Simulation summary

Calculations on Hf_Al–Zr_Al in wurtzite aluminum nitride in No. 186 (charge 0, spin 1, about Cs symmetry, nucleus: Al with 4 N at 1.86 to 1.90 Å, 3.2 Å from the atom with the most spin, mean of 2 alike) with PBEsol on HSE06 geometries (remark: the ground state is unsure; the sign means little, as η is near 1) yield a quadrupole coupling constant CQ(²⁷Al) of 2.31 MHz. With harmonic transition-state theory on r²SCAN+rVV10//rev-vdW-DF2, we obtain for adsorbed H2 reacting with adsorbed F to give adsorbed HF plus adsorbed H on the Al/Rh-terminated (110) surface of RhAl precovered with 9.9 F per nm² (1.01 nm² cell) (remark: the same calculation in rev-vdW-DF2 missed its lab check on clean surfaces' barriers; the surface itself rearranges; the layer rearranges into a lower form than its reference; the layer has a lower arrangement that the search missed; the barrier may be too high, as the path starts above the reactants' lowest state; the search may have missed a lower arrangement of the layer; may include a further rebuilding of the surface; only an estimate, as no saddle converged) a log10 of the reverse rate constant in s⁻¹ at 300 °C, per site at unit coverages of 4.9. Calculations on a PtSe2 monolayer on a polar CuGaP2Se6 monolayer (√3×√3 on 1×1 cells, rotated by 30°, the polar layer strained to fit, the polar layer's dipole towards PtSe2, which lies on its side with the Cu) with rev-vdW-DF2 (remark: not checked against measurements; sensitive to the choice of valence shells) yield an interlayer cohesive energy of 20.67 meV Å⁻² and a perpendicular distance between facing atomic planes of neighbouring layers of 2.690 angstrom. With HSE06 ΔSCF, we obtain for an added Al atom (bonded to 3 O at 1.90 to 2.03 Å and 1 Al at 2.69 Å; 1.3 Å into the monoclinic HfO2 from the interface) at an O vacancy with 2 Al in place of 2 Hf beside it (charge -2; 1.3 Å into the monoclinic HfO2 from the interface) in a stack of monoclinic HfO2(001) on amorphous SiO2 (remark: atoms' shifts narrowly missed their lab check; one small model of the interface; includes a wider rearrangement of the stack) a core-level Al 2p binding energy (from the valence band maximum of monoclinic HfO2, calibrated to one measured line) of 70.27 eV. With LAK on r²SCAN geometries, we obtain for an O atom (bonded to 1 In, 1 Ga and 2 Zn; 3.78 Å from the defect) at interstitial H (charge -1; as a hydroxyl; nearest metals Zn at 2.4 Å, Ga at 2.5 Å, Ga at 2.5 Å, Ga at 2.6 Å and Zn at 3.3 Å) in amorphous phase of In-Ga-Zn-O with 2:1:3 cation stoichiometry (remark: such values missed their lab check; a learned potential made the glass; metals trap two of the electrons, and in HSE06 such forms are almost never as stable as charge +1; includes a lasting rearrangement of the glass; the sign means little, as η is near 1) a ¹⁷O NMR quadrupolar coupling parameter C_Q of -2.19 MHz. With HSE06 on r²SCAN geometries, we obtain for a Zn atom (bonded to 4 O; 2.30 Å from the defect) at interstitial H (charge +1; as a hydroxyl; nearest metals Zn at 2.3 Å, In at 2.4 Å, In at 2.4 Å, In at 2.6 Å and In at 3.7 Å) in amorphous In-Zn oxide (In:Zn = 5:1) (remark: such values missed their lab check; a learned potential made the glass) a C_Q (e²qQ/h) of ⁶⁷Zn of 26.7 MHz. Calculations on the reaction F(g) → F(surface) on ruthenium (10-10) surface, bare before adsorption, with 13.1 × 10¹⁴ F atoms/cm² adsorbed (0.92 nm² cell) with rev-vdW-DF2//r²SCAN+rVV10 (remark: r2SCAN+rVV10 missed its lab check; r2SCAN+rVV10's magnetism here may be an artefact) yield an average ΔE of reaction over the coverage range from zero to the present coverage of -4.17 eV. With LAK on r²SCAN geometries, we obtain for hexagonal InN (P63mc) with O substituting for 6.25% of the N atoms (2.0×10²¹ cm⁻³) (periodic array of neutral dopants, at the undoped r2SCAN lattice, no spin-orbit coupling) (remark: not checked against measurements) an electron Fermi energy (EF − Ec) from the unperturbed host band structure at the same carrier concentration of 2.016 eV and a N(EF) of the undoped host with rigid bands filled to the same electron concentration of 2.9e+21 per eV per cm³. Calculations on an H atom (neighbours Zn at 1.64 Å (which has 3 O), Zn at 1.80 Å (3 O); nearest O at 2.85 and 2.92 Å) at an O vacancy holding one H (charge 0; as H on metal; the missing O was bonded to 1 In and 3 Zn; nearest metals Zn at 1.8 Å, Zn at 2.3 Å, Zn at 2.3 Å, In at 3.1 Å and Zn at 3.6 Å) in amorphous phase of In-Ga-Zn-O with 2:1:2 cation stoichiometry with LAK on r²SCAN geometries (remark: not checked against measurements; a learned potential made the glass; this form is never the stable one in HSE06) yield an A_iso(¹H) of 76.3 MHz, a ¹H A-tensor principal value (smallest by absolute value) of 73.0 MHz, a ¹H hyperfine interaction along the principal axis of second-strongest coupling of 73.9 MHz and a principal hyperfine parameter Aii of ¹H (largest in magnitude) of 81.9 MHz. Calculations on an H atom (neighbours Ga at 1.61 Å (which has 5 O); nearest O at 2.61 and 2.73 Å) at an O vacancy holding one H (charge 0; as H on metal; the missing O was bonded to 3 Ga; nearest metals Ga at 2.1 Å, Ga at 2.3 Å, Ga at 2.5 Å, Ga at 3.2 Å and In at 3.4 Å) in In-Ga-O in the amorphous phase (In:Ga at. ratio 1:5) with LAK on r²SCAN geometries (remark: not checked against measurements; a learned potential made the glass; this form is never the stable one in HSE06) yield an A_iso(¹H) of 3.1 MHz, a ¹H A-tensor principal value (smallest by absolute value) of 2.2 MHz, a ¹H hyperfine interaction along the principal axis of second-strongest coupling of 2.2 MHz and a principal hyperfine parameter Aii of ¹H (largest in magnitude) of 5.0 MHz. Calculations on Si(OH)F2–OSiH3 + H2O (aqueous Si–O cleavage, SiO2 cluster model) (4 further explicit waters, in pure water, associative path) with ωB97M-V/SMD//B3LYP-D4 (remark: this method missed its lab check) yield a ΔE(IM3, adduct) relative to separated reactants of -22.7 kJ mol⁻¹, a ΔEel(separated reactants → TS4, Si–O scission) of -24.0 kJ mol⁻¹ and an electronic energy of the product complex relative to the isolated reactants of -37.9 kJ mol⁻¹. With harmonic transition-state theory on RPBE//rev-vdW-DF2, we obtain for the surface reaction (CH3)2NNH2_ads → CH3N(CH2)NH2_ads + H_ads on Mo(110) with 4.5 × 10¹⁴ cm⁻² of preadsorbed N(CH3)2 (1.12 nm² cell) (remark: the layer rearranges into a higher form than its reference, and a lower one may exist; the barrier may be too high, as the path starts above the reactants' lowest state; may be too fast, as any rise to the separated fragments isn't counted; the reactant is unbound in this method, so this means little) a base-10 logarithm of the forward reaction rate constant in s⁻¹ at 200 °C of 0.6, a base-10 logarithm of the forward reaction rate constant in s⁻¹ at 300 °C of 2.6 and a base-10 logarithm of the forward reaction rate constant in s⁻¹ at 400 °C of 4.1. Calculations on the aqueous cleavage of the Si-O bond of Si(OH)3-OAs(OH)2 (a cluster model of arsenic-doped oxide) by HF with HCl (3 further explicit waters, etchant at 1 mol/L, its parts already together, associative path) with ωB97M-V/C-PCM//B3LYP-D4 (remark: this method missed its lab check) yield a ΔG‡ at 25 °C (maximum rise in G from the reactants or any prior minimum) of 40.2 kJ mol⁻¹ and a log10 of the per-bond transition state theory rate in s⁻¹ at 25 °C with 1 M preformed etchant complex of 5.7. Calculations on the recoil ejection of AlCl from the surface of rearranged form of amorphous Al2O3 with OH, then modified (added HCl: 0.9 per nm²) (kick along the outward normal to the group fragment of 1 Al and 1 Cl as a whole, which has 4 Al-O bonds to the surface and whose Al lies 2.50 Å below the highest atom, 1.11 nm² cell at 0 K, one trajectory after a recoil of 20.39 eV) with r²SCAN molecular dynamics (remark: a learned potential made the glass) yield a potential energy change ΔV at 65.42 fs along the trajectory of 13.99 eV, a potential energy change ΔV at 80.42 fs along the trajectory of 14.79 eV and a potential energy change ΔV at 93.92 fs along the trajectory of 15.23 eV. Calculations on an In dangling-bond defect (two In–P back bonds, one In–O) in the interfacial region of Al2O3 on In-terminated InP(001) (0.4 Å into the InP from interface 2, the lower cation-terminated (001) face of InP against Al2O3, total charge 0, reaction: In• + HCl → In-Cl + H) with r²SCAN + transition-state theory with a kT/h prefactor (remark: one path at one site in one model; the released atom ends up bonded, not free; may include a change elsewhere in the stack; not checked against measurements) yield a log10 of the backward rate constant in s⁻¹, including ZPE correction, at 125 °C of -5.7 and a log10 of the backward rate constant in s⁻¹, including ZPE correction, at 400 °C of 2.1. Calculations on the reaction SiH3N(CH3)2* → N(CH3)2* + SiH3* on Sc/Si-terminated ScSi(010) (axes c < a < b) with optB88-vdW//rev-vdW-DF2 (remark: not checked against measurements) yield a reaction energy relative to isolated adsorbed species, without coadsorbate interactions of -0.27 eV. Calculations on Hg on Mg's site in MgO in Fm-3m (net spin 1 μB at charge -1 and 0 μB at charge -2) with HSE06 yield a (−1/−2) thermodynamic transition level above the valence band edge of 5.86 eV and a (−1/−2) thermodynamic transition level below the conduction band edge of 0.68 eV. With HISS, we obtain for S_Si–Sb_Si in silicon-I (net spin 0 μB at charge +1 and 1 μB at charge 0) (remark: it has rearranged away from the named sites; depends on the cell's size; such barriers missed their lab check, and real ones can be far lower) a Marcus-theory energy barrier to electron capture, initial charge +1 of 0.01 eV. Calculations on Cd on In's site next to Si on In's site in zinc-blende InP in F-43m (in its lowest form at each charge) with HSE06 yield an algebraically smallest eigenvalue of Pij, the elastic dipole tensor, in the 0 charge state (positive if the crystal expands) of -7.9 eV, a middle principal value of the elastic dipole tensor Pij at q = 0 (positive = expands the crystal) of -7.5 eV and a largest principal value of the elastic dipole tensor in charge state 0 (positive for lattice expansion) of -7.1 eV. With HSE06, we obtain for Bi on Sr's site in cubic SrTiO3 in Pm-3m a nearest-neighbor Bi-O distance (charge state +1) of 2.21 angstrom and a Bi displacement from the ideal lattice site, charge state +1 of 0.43 angstrom. Calculations on a Zn atom (neighbours O at 1.92, 1.96, 1.99 and 2.10 Å; nearest metal Zn at 2.77 Å; 4.54 Å from the defect) at an O vacancy with one H 3.4 Å away (charge 0; as H on metal; the missing O was bonded to 1 Ga and 3 Zn; the metals nearest to the vacant site are Ga at 1.6 Å, Zn at 1.9 Å, Zn at 2.4 Å, Zn at 2.5 Å and Zn at 3.3 Å) in amorphous Ga-Zn oxide (Ga:Zn = 1:5) with HSE06 on r²SCAN geometries (remark: not checked against measurements; a learned potential made the glass; the structure isn't a minimum in HSE06; the isotropic part lacks core polarization; this form is never the stable one in HSE06) yield an a_iso(⁶⁷Zn) of 8.3 MHz, a ⁶⁷Zn HFC tensor principal value of least magnitude of 7.4 MHz, an intermediate-magnitude principal value of the ⁶⁷Zn hyperfine tensor of 7.6 MHz and a ⁶⁷Zn hyperfine tensor eigenvalue of greatest magnitude of 9.9 MHz. Calculations on B/Lu co-doped zinc-blende AlN (4.17% B and 4.17% Lu, as fractions of cation sites) (stress-free, one quasi-random Al44B2Lu2N48 cell) with PBEsol (remark: not checked against measurements) yield an a-axis lattice parameter of 4.376 angstrom. With r²SCAN, we obtain for Ta on Ga's site in zinc-blende GaP in F-43m (net spin 1 μB at charge +1 and 2 μB at charge 0) (remark: such values missed their lab check) an emission linewidth at 0 K for electron capture by the +1 charge state of 0.13 eV and a luminescence band width at 0 K for capture of a hole by the defect with charge 0 of 0.12 eV. Calculations on the ligand transfer F* + AlH(CH3)2 → H* + AlF(CH3)2, which hands H to the added Al atom (originally bonded to 5 F) on α-AlF3(01-12) with one added AlF3 unit (1.92 nm² cell) with HSE06-D3(BJ)//r²SCAN+rVV10 (remark: not checked against measurements) yield an energy of the lowest-energy bound state located relative to the separated reactants of -2.96 eV and a reaction energy from the most strongly bound state found to the separated products of 2.74 eV.